Calculated properties

Within r²SCAN+rVV10, In(Sb) in stibnite (Sb2S3) (Wyckoff position 4c, coordinated by 5 S at an average distance of 2.70 Å) is found to have a Bader charge of the In atom (defect charge 0) of 1.39 e and a Bader charge of the In atom (defect charge -2) of 0.80 e.